First-principles data

Task: estimate the LC-ωPBE-D3(BJ)/SMD//B3LYP-D4 result for aqueous Al-O scission with HCl as the etching species (Al(OH)F(H2O)-OAl(OH)2(H2O) cluster for Al2O3) (3 more waters included explicitly, 1 mol dm⁻³ etchant with its components already associated, metal first takes up the new ligand) (remark: this method missed its lab check; the metal has fewer neighbors than in many solids, so may react far more easily than its film; the metal may hold too few waters; ωB97M-V's barriers on metals are below measured ones; forms with a further bridge, which can be much lower, were left out).
Answer: Gibbs energy barrier at 25 °C (largest rise from the reactants or any minimum reached first) 70.6 kJ/mol and log10 of the Eyring rate per bond in s⁻¹ (25 °C, 1 mol/L of preassociated etchant) 0.4

Task: estimate the LC-ωPBE-D3(BJ)/SMD//B3LYP-D4 result for Si–N bond cleavage in the silicon oxynitride cluster model Si(NHSiH3)(OSiH3)(OH)-NHSiH3 by F⁻ in aqueous solution (associative attack at 1 molar etchant, with 3 more water molecules included explicitly) (remark: this method missed its lab check; ωB97M-V's Si-N barriers are far below those from measured etch rates).
Answer: Gibbs energy barrier at 25 °C (largest rise from the reactants or any minimum reached first) 73.3 kJ/mol and log10 of the Eyring rate per bond in s⁻¹ (25 °C, 1 mol/L of etchant) -0.1

Q: What does LC-ωPBE-D3(BJ)/SMD//B3LYP-D4 give for the breaking of the Si-Si bond by HF in aqueous solution (SiGeSn modeled as the cluster Si(SiH3)(SnH3)(OH)-SiH3) (associative attack at 1 molar etchant, with 3 more water molecules included explicitly) (remark: this method missed its lab check; a structure keeps a stray imaginary mode)?
A: The Gibbs energy barrier at 25 °C (largest rise from the reactants or any minimum reached first) is 111.4 kJ/mol and the log10 of the Eyring rate per bond in s⁻¹ (25 °C, 1 mol/L of etchant) is -6.7.

Task: estimate the ωB97M-V/SMD//B3LYP-D4 result for the aqueous cleavage of the Si-O bond of Si(OH)F2-OSiH3 (a cluster model of SiO2) by water (helped by H2SO4) (3 further explicit waters, etchant at 1 mol/L, its parts already together, associative path) (remark: this method missed its lab check).
Answer: Gibbs energy barrier at 25 °C (largest rise from the reactants or any minimum reached first) 51.3 kJ/mol and log10 of the Eyring rate per bond in s⁻¹ (25 °C, 1 mol/L of preassociated etchant) 3.8

Task: estimate the LC-ωPBE-D3(BJ)/SMD//B3LYP-D4 result for the Si etch reaction in which HF2⁻(aq) accompanied by NH4⁺(aq) cleaves the Si-Si bond of the model cluster Si(OH)3-SiH3 (3 more waters included explicitly, 1 mol dm⁻³ etchant with its components already associated, proceeds associatively) (remark: this method missed its lab check).
Answer: Gibbs energy barrier at 25 °C (largest rise from the reactants or any minimum reached first) 99.4 kJ/mol and log10 of the Eyring rate per bond in s⁻¹ (25 °C, 1 mol/L of preassociated etchant) -4.6

Q: What does PBE0-D3(BJ)/SMD//B3LYP-D4 give for aqueous Ga-As scission with H3PO4 as the etching species (GaCl2(H2O)-AsH2 cluster for GaAs) (3 additional explicit water molecules, 1 M etchant, pathway in which the metal first binds the incoming group) (remark: this method missed its lab check; the metal has fewer neighbors than in many solids, so may react far more easily than its film; the metal may hold too few waters; ωB97M-V's barriers on metals are below measured ones)?
A: The Gibbs energy barrier at 25 °C (largest rise from the reactants or any minimum reached first) is 52.9 kJ/mol and the log10 of the Eyring rate per bond in s⁻¹ (25 °C, 1 mol/L of etchant) is 3.5.

Task: estimate the LC-ωPBE-D3(BJ)/SMD//B3LYP-D4 result for Sc-O bond breaking by acid hydrolysis (H3O⁺, aqueous) in the Sc(OH)F(H2O)-OSc(OH)2(H2O) cluster model of Sc2O3 (3 additional explicit water molecules, 1 M etchant, hydrolysis) (remark: this method missed its lab check; the metal has fewer neighbors than in many solids, so may react far more easily than its film; the metal may hold too few waters; ωB97M-V's barriers on metals are below measured ones; forms with a further bridge, which can be much lower, were left out).
Answer: Gibbs energy barrier at 25 °C (largest rise from the reactants or any minimum reached first) 57.7 kJ/mol and log10 of the Eyring rate per bond in s⁻¹ (25 °C, 1 mol/L of etchant) 2.7

Q: What does DLPNO-CCSD(T)/CBS//B3LYP-D4 plus ωB97M-V/SMD solvation give for the reaction of aqueous OH⁻ with Si(SiH3)3-F (a cluster model of Si after halogen etching) that breaks the Si-F bond (associative attack at 1 molar etchant, with 2 more water molecules included explicitly) (remark: this method missed its lab check; rough, as its top isn't a saddle)?
A: The Gibbs energy barrier at 25 °C (largest rise from the reactants or any minimum reached first) is 36.7 kJ/mol and the log10 of the Eyring rate per bond in s⁻¹ (25 °C, 1 mol/L of etchant) is 6.4.

Q: What does r2SCAN-D4/SMD//B3LYP-D4 give for the aqueous cleavage of the Si-O bond of Si(OH)F2-OSiH3 (a cluster model of SiO2) by F⁻ (3 further explicit waters, etchant at 1 mol/L, associative path) (remark: this method missed its lab check)?
A: The Gibbs energy barrier at 25 °C (largest rise from the reactants or any minimum reached first) is 57.9 kJ/mol and the log10 of the Eyring rate per bond in s⁻¹ (25 °C, 1 mol/L of etchant) is 2.7.

Task: estimate the r2SCAN-D4/SMD//B3LYP-D4 result for silicon–carbon bond cleavage by HF under aqueous conditions for SiC or SiCO modeled as the cluster Si(OH)3-CH2SiH3 (plus 4 explicit H2O, etchant conc. 1 M, proceeding associatively on a path other than the lowest found) (remark: this method missed its lab check).
Answer: Gibbs energy barrier at 25 °C (largest rise from the reactants or any minimum reached first) 152.1 kJ/mol

Q: What does PBE0-D3(BJ)/SMD//B3LYP-D4 give for the neutral hydrolysis of the Si–H bond of SiGe in aqueous media (cluster model: SiH(GeH3)F–H) (3 additional explicit water molecules, pure water, associative mechanism) (remark: this method missed its lab check)?
A: The Gibbs energy barrier at 25 °C (largest rise from the reactants or any minimum reached first) is 64.2 kJ/mol and the log10 of the Eyring rate per bond in s⁻¹ (25 °C, in pure water) is 1.5.

Q: What does ωB97M-V/SMD//B3LYP-D4 give for H3PO4-induced Hf–O bond scission in HfF3-OSi(OH)3 (a cluster representing hafnium silicate) in water (3 additional explicit water molecules, 1 M etchant, pathway in which the metal first binds the incoming group) (remark: this method missed its lab check; rough, as its top isn't a saddle; the metal has fewer neighbors than in many solids, so may react far more easily than its film; the metal may hold too few waters; ωB97M-V's barriers on metals are below measured ones; forms with a further bridge, which can be much lower, were left out)?
A: The Gibbs energy barrier at 25 °C (largest rise from the reactants or any minimum reached first) is 64.7 kJ/mol and the log10 of the Eyring rate per bond in s⁻¹ (25 °C, 1 mol/L of etchant) is 1.5.